[rev-vdW-DF2] CN adsorbates on η2-CuAl(001) with Al/Cu termination, b < c < a axis convention, slab cell with a surface area of 1.23 nm² (remark: not checked against measurements): mean formation energy per adsorbate (0.8 per nm², against CH4(g), NH3(g) and H2(g)) = 1.90 eV, mean formation energy per adsorbate (4.1 per nm², against CH4(g), NH3(g) and H2(g)) = 2.03 eV
[r2SCAN+rVV10//rev-vdW-DF2] an adlayer of EtCp on Al-terminated Ni2Al3(10-11), 1.93 nm² cell (remark: not checked against measurements; a forced packing, past saturation): mean formation energy per adsorbate (4.7 per nm², against CH4(g) and H2(g)) = 7.38 eV
[optB88-vdW//rev-vdW-DF2] an adlayer of atomic P on Rh(100), 1.16 nm² cell: mean formation energy per adsorbate (10.3 per nm², against PH3(g) and H2(g)) = -1.93 eV, mean formation energy per adsorbate (13.8 per nm², against PH3(g) and H2(g)) = -1.36 eV